Simulation summary

Cs2KGaF6 (Fm-3m), +3% uniaxial strain along [001], other dimensions held by hybrid DFT (HSE06) → computed band gap 8.29 eV
Ru3OsTe4Se4 (#12), ε_[100] = -0.75%, uniaxial by hybrid DFT (HSE06) → computed band gap 0.65 eV
TaS2 (#136) by optB86b-vdW → computed band gap 0.00 eV
CdInSbSe (#160) by hybrid DFT (HSE06) → computed band gap 0.46 eV
Mg6Rh2Pt (#164), ε_biax = +1% in the (0001) plane by DFT (PBEsol) → computed band gap 0.00 eV
BaCaBi (#129) by PBEsol+D3(BJ) → computed band gap 0.00 eV
Hf4Zr4Mo3WIr4 (#215) by hybrid DFT (HSE06) → computed band gap 0.00 eV
Mo2W3Ni (#38), under 8 GPa by DFT (PBEsol) → computed band gap 0.00 eV